First-principles data

At the RPBE//rev-vdW-DF2 level, CF$_3$C(O)CC(CF$_3$)O* → CF$_2$C(O)CC(CF$_3$)O* + F* on the Al-terminated θ-CuAl$_2$(001) surface shows an activation barrier relative to the adsorbed reactant of 0.12 eV. At the optB88-vdW//rev-vdW-DF2 level, CH$_3$CH_ads → CH$_3$C_ads + H_ads on silicon-terminated tetragonal MoSi$_2$(112) (remark: the same calculation in rev-vdW-DF2 missed its lab check) shows an activation barrier relative to the adsorbed reactant of 0.79 eV. At the optB88-vdW//rev-vdW-DF2 level, surface decomposition of SiHI$_3$* to SiI$_3$* + H* on the Si termination of Mo$_3$Si(110) (remark: the same calculation in rev-vdW-DF2 missed its lab check; it probably has a faster way to split; only an estimate, as no saddle converged) shows an activation barrier relative to the adsorbed reactant of 0.88 eV and a transition-state energy referenced to the vapour-phase reactant of -1.43 eV. At the optB88-vdW//rev-vdW-DF2 level, the reaction Mo((CH3)3CNH)((CH3)3CN)(NH2)* → Mo((CH3)3CN)2(NH2)* + H* on Mo/N-terminated β-Mo2N(001) (remark: the same calculation in rev-vdW-DF2 missed its lab check; the program warned about an electronic state; the barrier may be too low, as DFT didn't follow the whole path) shows an activation barrier relative to the adsorbed reactant of 0.80 eV. According to RPBE//rev-vdW-DF2, CH$_3$CCHCCH$_2$(ads) → CH$_3$CCHCCH(ads) + H(ads) on NiSi(111) with mixed Ni/Si termination has an activation barrier relative to the adsorbed reactant of 0.97 eV. According to RPBE//rev-vdW-DF2, SiH$_2$F* dissociation to SiH$_2$* and F* on C54-phase TiSi$_2$(131) with mixed Si/Ti termination (indexed with a < b < c) has an activation barrier relative to the adsorbed reactant of 0.11 eV. At the optB88-vdW//rev-vdW-DF2 level, the CH$_2$NH$_2$* fragmentation step giving CH$_2$* + NH$_2$* on an Ru(0001) slab (remark: the same calculation in rev-vdW-DF2 missed its lab check) shows an activation barrier relative to the adsorbed reactant of 1.16 eV. At the optB88-vdW//rev-vdW-DF2 level, Ta(HI)NI* decomposition to TaNI* and HI* over the N-terminated (10$\bar{1}$1) facet of epsilon-TaN (remark: the same calculation in rev-vdW-DF2 missed its lab check) shows an activation barrier relative to the adsorbed reactant of 0.41 eV.